Computed values

With r²SCAN+rVV10, we obtain for Br8IrKTl2 (P2/m) a cell volume per atom of 31 Å³ per atom.
With r²SCAN+rVV10 with HSE06 band edges, we obtain for the point defect V_Se in spinel CdSc2Se4 (remark: further charges may be stable) a transition level (0/2+) above E_v of 1.00 eV and a transition level (0/2+) below E_c of 0.35 eV.
With DFT-r2SCAN, we obtain for a (001) slab of monoclinic B4O12PrSc3 (terminated by 2 O, with Sc beneath, from the bulk band edges) (remark: 4f levels left out) an electron affinity χ of 2.1 eV.
With DFT-HSE06, we obtain for the (001) surface of Bi2B8O15 (P-1) (ending in O over BiB2O3, from the bulk band edges) an IP of 5.8 eV.